Calculated properties

* Al2WO6 in P-31m, neutral Al vacancy, 27-atom cell: r2SCAN50 (remark: doubtful) theoretical largest gap near E_F 3.918 eV
* trigonal BaRhBiO6 in P312, neutral Bi self-interstitial (Bi_i), calculated in a cell of 27 atoms: r2SCAN meta-GGA maximum displacement of a host atom from its unrelaxed position 0.418 Å
* NbVB in I4/mmm, (100) surface, 8.2 Å film: optB88-vdW (remark: doubtful: it includes the strain energy of another functional's geometry) surface energy per unit area 3.4 J/m2
* BeZn4S5 in I-4m2, Cu substituting for Zn (site 2 of 2), 1 in 20: r2SCAN+D3(BJ)-ATM (remark: doubtful: it includes the strain energy of another functional's geometry) substitutional energy 2.0 eV
* (100) tetragonal ZrNbGa surface in P4/nmm, thickness t = 3.8 Å: GAM D(E) averaged from about 0.2 eV below to about 0.2 eV above E_F 1.294 states/eV per atom
* (10-10) hexagonal RhNi3 surface in P6_3/mmc, thickness t = 8.8 Å: TM D(E) averaged from about 0.2 eV below to about 0.2 eV above E_F 1.518 states/eV per atom, spin polarization near E_F -71.71 %, highest spin magnetic moment among all atomic sites 0.923 μ_B
* (100) tetragonal Co2NiB surface in I-4, thickness t = 8.4 Å: r2SCAN meta-GGA theoretical electronic band gap 0.0 eV
* monoclinic WSi7C8 in Pm, B incorporated on the C sublattice (BC) (site 2 of 8), 1 out of 16: GFN1-xTB (tight binding) D(E) averaged from about 0.4 eV below to about 0.4 eV above E_F 0.200 states/eV per atom